DFT results

DFT-r2SCAN gives HgMn3S3Te (No. 25) (remark: not the ground state) a magnetic moment of 1.88 μB per atom.

PBEsol0+SOC predicts that Ca2ScTaO6 (calcium scandium tantalum oxide) (No. 87) has a calculated VBM–CBM gap of 5.86 eV.

DFT-PBEsol gives MgTa2O6 (magnesium tantalum oxide) (No. 136) (+3% biaxial strain in the (001) plane, other dimensions held) a static dielectric constant of 41.2. In the lab, unstrained MgTa2O6 (P42/mnm) shows a static permittivity of 28 (ceramic, 298 K).

DFT-r2SCAN predicts that the La-Cu-In compound LaCuIn (No. 194) (remark: doubtful: it relaxed to a cell whose proportions differ from the given one's by over 8%) has a formation energy of -0.40 eV atom⁻¹.

DFT-HSE06 gives Ca2Sn3Zn (P1) a calculated VBM–CBM gap of 0.00 eV.

SevenNet-0 (machine-learned potential) gives Na2AcYSe4 (sodium actinium yttrium selenide) (No. 10) an isotropic shear modulus μ (Hill approximation) of 17.47 GPa, a Young's modulus (Voigt–Reuss–Hill average) of 44.69 GPa, a Poisson's ratio from the Hill-averaged bulk and shear moduli of 0.279, a longitudinal wave speed c_L in a polycrystal of 3.410 km/s, a speed of sound (shear waves, polycrystal) of 1.888 km/s and an elastic Debye temperature θ_D of 204.5 K.

DFT-HSE06 predicts that Ga3InP3Sb (No. 6) (+2.25% shear strain between [010] and [100]) has a calculated smallest valence-to-conduction band gap at the same k-point of 0.540 eV, a strain energy of 1.620 meV atom⁻¹ and a shear stress component of 0.971 GPa.

DFT-r2SCAN gives ScTiB4 (scandium titanium boride) (No. 191) (1 + 1 superlattice) an average DOS within approximately ±0.4 eV of the Fermi level of 0.237 states/eV per atom, a ħω_p (directional average) of 5.345 eV, an ω_p (basal plane) of 5.437 eV, a c-axis unscreened plasma energy of 5.154 eV, a ⟨ρλ⟩ (orientational average) of 11.20 10⁻¹⁶ Ω m² and a product of resistivity and electron mean free path in the ab plane of 10.71 10⁻¹⁶ Ω m².

DFT-HSE06 gives the Ca-Zn-In compound Ca4ZnIn (No. 123) a calculated VBM–CBM gap of 0.00 eV.

PBEsol+SOC gives the Hf-Pd-Ag-Ga compound HfPdAgGa (No. 216) an atomic volume of 16.4 Å³ per atom.

DFT (LDA) predicts that GaInKNaF6 (No. 216) has a static dielectric constant of 31.5.

DFT-PBEsol gives the Zr-Co-Al compound ZrCo2Al (No. 139) an average DOS within approximately ±0.4 eV of the Fermi level of 0.591 states/eV per atom, a spin polarization near the Fermi level of 32.74 % and a highest spin magnetic moment among all atomic sites of 0.574 μB.

revTPSS predicts that Ag3AuTeSe (R3) has a formation energy of 0.04 eV atom⁻¹.

AM05 gives the Hf-Mn-Ir compound Hf2Mn3Ir (No. 166) (remark: not the ground state) an average DOS within approximately ±0.2 eV of the Fermi level of 0.944 states/eV per atom, a spin polarization near the Fermi level of 30.92 % and a highest spin magnetic moment among all atomic sites of 2.058 μB.

MS-PBEl gives LuRu2P2 (lutetium ruthenium phosphide) (No. 139) an average DOS within approximately ±0.2 eV of the Fermi level of 0.347 states/eV per atom.

DFT-HSE06 predicts that InGa3NAs3 (Pm) has an average DOS within approximately ±0.2 eV of the Fermi level of 0.015 states/eV per atom, an isotropic shear modulus μ (Hill approximation) of 45.99 GPa, a Young's modulus (Voigt–Reuss–Hill average) of 115.8 GPa, a Poisson's ratio from the Hill-averaged bulk and shear moduli of 0.259, a hardness (Vickers, empirical estimate) of 6.945 GPa and a longitudinal wave speed c_L in a polycrystal of 5.005 km/s.

DFT-HSE06 predicts that In2ZnSiP4 (No. 121) has a formation energy of -0.33 eV atom⁻¹.

DFT-PBEsol predicts that Mg4ZnSe5 (magnesium zinc selenide) (No. 119) has a bulk modulus B_0 of 51 GPa.

DFT-HSE06 predicts that IrLiRb2I4Br2 (No. 12) (remark: doubtful: it includes the strain energy of another functional's geometry) has a mixing enthalpy with respect to P-3m1 Rb2LiIrBr6 and P-3m1 Rb2LiIrI6 of 0.288 meV atom⁻¹.

DFT-PBEsol gives the Ba-Zn-Ga-Al compound BaZnGa2Al (No. 119) (+2% uniaxial strain along [001]) an atomic volume of 21.6 Å³ per atom.

DFT-HSE06 gives CaNi2P2 (Fmmm) (on the lattice of SmNi2P2) a calculated VBM–CBM gap of 0.00 eV.

PET-OMat-S (machine-learned potential) gives Hg3MgZn3Se7 (mercury magnesium zinc selenide) (No. 1) a bulk modulus B_0 of 47 GPa.

DFT-r2SCAN gives Nb5TaAs2P4 (No. 1) a formation energy of -0.98 eV atom⁻¹.

DFT-PBEsol gives the Zr-Cu-Zn-Al compound Zr2Cu4ZnAl (No. 164) (on the lattice of Zr2Ni4ZnAl) a basal-plane ρ_e-ph at 300 K of 25.37 μΩ cm, a c-axis ρ_e-ph at 300 K of 67.17 μΩ cm, an e-ph coupling constant of 0.326 and an electronic mean free path at T = 300 K of 5.432 nm.

DFT-r2SCAN predicts that Pb2Ge3C (No. 8) (at 6 GPa) (remark: without LO-TO splitting) has a maximum zone-center phonon frequency (no LO-TO splitting) of 655 cm^-1.

DD-RSH-CAM gives BaSrAl2Ga2O8 (P-3) (+1% biaxial strain in the (0001) plane, other dimensions held) a calculated VBM–CBM gap of 7.38 eV.

DFT-PBEsol gives Sc2O (scandium oxide) (No. 164) (remark: without LO-TO splitting) a maximum zone-center phonon frequency (no LO-TO splitting) of 423 cm^-1.

DFT-PBEsol predicts that Pb2AlNbO6 (lead aluminum niobium oxide) (No. 25) has a lowest optical phonon frequency at Γ (imaginary shown as negative) of 25.06 cm^-1, a direction-averaged optical dielectric constant of 6.926 and a directionally averaged long-wavelength refractive index of 2.632.

HSE03 gives Sn2SiGe3 (P3m1) an average DOS within approximately ±0.2 eV of the Fermi level of 0.029 states/eV per atom.

PET-MAD-S 1.6 (machine-learned potential) predicts that Sr2AuP (strontium gold phosphide) (No. 225) has a lowest optical phonon frequency at Γ (imaginary shown as negative) of 75.18 cm^-1.

DFT-PBEsol gives Ga2Al3N5 (gallium aluminum nitride) (No. 160) an orientationally averaged effective hole mass (harmonic average) of 0.564 mₑ.

DFT-r2SCAN gives NbIr (P4/mmm) (-1% uniaxial strain along [100]) an average DOS within approximately ±0.2 eV of the Fermi level of 0.775 states/eV per atom, a mean Fermi speed of 6.459 10⁵ m/s, a strain energy of 2.025 meV atom⁻¹ and a uniaxial stress (tension positive) of -4.009 GPa.